{"compound": "orthorhombic In4PSb3", "space_group": "#23", "method": "optB88-vdW", "remark": "doubtful: it includes the strain energy of another functional's geometry", "energy of formation [eV per atom]": 0.1}
{"compound": "rhombohedral Zn2SnHfO6", "space_group": "#146", "method": "LDA", "remark": "doubtful: it includes the strain energy of another functional's geometry", "energy of formation [eV per atom]": -2.4}